DFT results

intermetallic Mg2AuZnSn2 in R3m, Mn-on-Mg substitution (4-fold site), site fraction 1/8 by DFT (PBEsol) => electronic density of states near the Fermi level (within about 0.4 eV) 0.290 states/eV per atom, near-EF spin polarization 10.18 %, total spin moment ms of the cell 3.76 Bohr magnetons, maximum spin magnetic moment on a single atom 3.840 Bohr magnetons
intermetallic Cu5Al in P2/m by r2SCAN meta-GGA => electronic density of states near the Fermi level (within about 0.4 eV) 0.298 states/eV per atom
Ti3Nb3Al2C4 in P3m1, Hg substituting for Al (next to 6 Al and 6 Nb), 25% Hg by DFT (PBEsol) => electronic density of states near the Fermi level (within about 0.4 eV) 0.367 states/eV per atom
Ru in Fm-3m, neutral Ru interstitial, 36-atom cell by DFT (PBEsol) => electronic density of states near the Fermi level (within about 0.4 eV) 0.969 states/eV per atom
WGeSi in I4mm, Bi-on-Ge substitution, site fraction 1/9 by DFT (PBE) => electronic density of states near the Fermi level (within about 0.4 eV) 0.217 states/eV per atom
PdNiSi4 (palladium nickel silicide) in R-3m by DFT (PBEsol) => electronic density of states near the Fermi level (within about 0.4 eV) 0.320 states/eV per atom
Mg3Ni3As4 (magnesium nickel arsenide) in R3m, Li-on-Mg substitution, site fraction 1/9 by r2SCAN meta-GGA => electronic density of states near the Fermi level (within about 0.4 eV) 0.393 states/eV per atom
epsilon-W2C, N-on-C substitution (site 2 of 2), site fraction 1/9 by DFT-LDA => electronic density of states near the Fermi level (within about 0.4 eV) 0.575 states/eV per atom
BeGeAsP in Pm by PBE+D3 => electronic density of states near the Fermi level (within about 0.4 eV) 0.065 states/eV per atom
intermetallic NbAl12 in Im-3, Zn-on-Al substitution, site fraction 1/24 by TPSS => electronic density of states near the Fermi level (within about 0.4 eV) 0.486 states/eV per atom
W2MoSi6 in C2/m by DFT (PBEsol) => electronic density of states near the Fermi level (within about 0.4 eV) 0.126 states/eV per atom
TaWSe4 (tantalum tungsten selenide), neutral Ta vacancy in a sheet, 36-atom host supercell by DFT (PBEsol) (remark: doubtful) => electronic density of states near the Fermi level (within about 0.4 eV) 0.501 states/eV per atom